| formula | space group | system | method | result |
|---|---|---|---|---|
| Y2H2BrI3 | P3m1 | neutral H vacancy (site 1 of 2), 32-atom cell, from the pure elements | vdW-DF-cx | formation enthalpy 1.3 eV |
| InAlSe2 | P-1 | (100) surface, 4.9 Å film | HISS | calculated smallest direct gap 2.211 eV |